{"compound": "Rh3Fe3SiGe2", "space_group": "P-6", "method": "rev-vdW-DF2", "net moment [μB per atom]": 0.91}
{"compound": "(110) PdCoFe2 surface", "space_group": "P4/mmm", "system": "d_slab = 5.7 Å", "method": "GGA-PBEsol", "net moment [μB per atom]": 1.98}
{"compound": "RuTiSr2O6", "space_group": "P4/mmm", "method": "GGA-PBE", "net moment [μB per atom]": 0.02}
{"compound": "rutile MoO2", "space_group": "P42/mnm", "system": "(001) surface, 4.7 Å film", "method": "GGA-PBEsol", "remark": "doubtful: the cells may differ in a second way, such as a distortion that only some of them made, so their differences needn't come from the stated change", "net moment [μB per atom]": 0.00}
{"compound": "Pt3VSe8", "space_group": "P-3m1", "method": "DFT-LDA", "net moment [μB per atom]": 0.13}
{"compound": "Heusler MnNi2Sb", "space_group": "Fm-3m", "method": "WC", "net moment [μB per atom]": 0.98, "experiment": "saturation moment per atom 0.825 μB"}
{"compound": "TiNbO4", "space_group": "I-4m2", "method": "GGA-PBEsol", "net moment [μB per atom]": 0.09}
{"compound": "jacobsite (MnFe2O4)", "method": "GGA-PBE", "remark": "not the ground state; doubtful", "net moment [μB per atom]": 1.70, "experiment": "saturation moment per atom 0.657 μB (spinel, approximate)"}
{"compound": "CdI2-type VTe2", "system": "ultrathin sheet, 3 layers thick", "method": "PBE+D3(BJ)", "net moment [μB per atom]": 0.23}
{"compound": "MnAu2", "space_group": "I4/mmm", "system": "(001) surface, 17.4 Å film", "method": "GGA-PBE", "net moment [μB per atom]": 1.38}
{"compound": "(110) L21 FeRu2Si surface", "system": "d_slab = 4.2 Å", "method": "r²SCAN", "net moment [μB per atom]": 1.17}
{"compound": "(110) AlPtCo2 surface", "space_group": "Pmmm", "system": "d_slab = 8.5 Å", "method": "GGA-PBEsol", "net moment [μB per atom]": 0.72}
{"compound": "Mn5HfAs4", "space_group": "Cm", "method": "GGA-PBEsol", "net moment [μB per atom]": 1.13}
{"compound": "hcp Co", "method": "GGA-PBEsol", "net moment [μB per atom]": 1.58, "experiment": "saturation moment per atom 1.72 μB (bulk)"}
{"compound": "(001) NiFe2O3 surface", "space_group": "I4/mmm", "system": "d_slab = 13.0 Å", "method": "GGA-PBE", "net moment [μB per atom]": 1.66}
{"compound": "(11-20) CuRh surface", "space_group": "P-6m2", "system": "d_slab = 5.3 Å", "method": "DFT-LDA", "remark": "doubtful", "net moment [μB per atom]": 0.28}